{"formula": "ScCuCoGa", "sg": "F4̄3m", "xc": "LAK", "remark": "doubtful: a missing or small moment may come from starting with too little spin, or none", "near-Fermi-level density of states (DOS, window half-width ≈ 0.2 eV) [states/eV per atom]": 0.770, "average band velocity magnitude at E_F [10⁵ m/s]": 3.575}
{"formula": "ScSi", "sg": "Pnma", "xc": "PBEsol", "near-Fermi-level density of states (DOS, window half-width ≈ 0.2 eV) [states/eV per atom]": 0.496, "G_VRH [GPa]": 79.42, "Young's modulus E in the Hill approximation [GPa]": 191.6, "Poisson's ratio (Voigt–Reuss–Hill average)": 0.206, "polycrystalline P-wave velocity [km s⁻¹]": 7.901, "speed of sound (shear waves, polycrystal) [km s⁻¹]": 4.807}
{"formula": "MoSi2-type Ti2Pd", "sg": "I4/mmm", "case": "+0.75% biaxial strain in the (110) plane", "xc": "HSE06", "near-Fermi-level density of states (DOS, window half-width ≈ 0.2 eV) [states/eV per atom]": 0.478, "average band velocity magnitude at E_F [10⁵ m/s]": 5.572, "energy difference ΔE with respect to the unstrained lattice [meV/atom]": 1.483, "mean in-plane stress (negative in compression) [GPa]": 1.888}
{"formula": "Ta₈Ir", "sg": "I4/mmm", "case": "on the lattice of V8Ir", "xc": "optB88-vdW", "near-Fermi-level density of states (DOS, window half-width ≈ 0.2 eV) [states/eV per atom]": 0.505}
{"formula": "ScRh3", "sg": "Pm-3m", "xc": "sX-LDA", "near-Fermi-level density of states (DOS, window half-width ≈ 0.2 eV) [states/eV per atom]": 0.543, "average band velocity magnitude at E_F [10⁵ m/s]": 6.654}
{"formula": "ScNbMoGa", "sg": "P4mm", "xc": "optB88-vdW", "near-Fermi-level density of states (DOS, window half-width ≈ 0.2 eV) [states/eV per atom]": 0.722, "average band velocity magnitude at E_F [10⁵ m/s]": 3.016}
{"formula": "LaIrRh", "sg": "Imma", "xc": "r2SCAN", "near-Fermi-level density of states (DOS, window half-width ≈ 0.2 eV) [states/eV per atom]": 0.496}
{"formula": "C15 NbCr₂", "case": "+1.6% uniaxial strain along [001]", "xc": "PBEsol", "near-Fermi-level density of states (DOS, window half-width ≈ 0.2 eV) [states/eV per atom]": 1.159, "energy difference ΔE with respect to the unstrained lattice [meV/atom]": 1.826, "uniaxial normal stress (compression negative) [GPa]": 2.799}
{"formula": "HfTaPtSe₆", "sg": "P3m1", "xc": "r2SCAN+rVV10", "near-Fermi-level density of states (DOS, window half-width ≈ 0.2 eV) [states/eV per atom]": 0.277}
{"formula": "YMn₂Ga₂C", "sg": "P4/mmm", "case": "-3% uniaxial strain along [100]", "xc": "PBEsol", "near-Fermi-level density of states (DOS, window half-width ≈ 0.2 eV) [states/eV per atom]": 0.551, "spin polarisation in the vicinity of the Fermi level [%]": -15.33, "largest atomic spin magnetic moment [Bohr magnetons]": 1.073, "energy difference ΔE with respect to the unstrained lattice [meV/atom]": 13.20, "uniaxial normal stress (compression negative) [GPa]": -10.48}
{"formula": "LaScNi4In2", "sg": "P-6m2", "case": "on the lattice of LaYNi4In2", "xc": "LDA", "near-Fermi-level density of states (DOS, window half-width ≈ 0.2 eV) [states/eV per atom]": 0.673}
{"formula": "La₃FeSb", "sg": "P4mm", "xc": "PBEsol", "near-Fermi-level density of states (DOS, window half-width ≈ 0.2 eV) [states/eV per atom]": 0.840}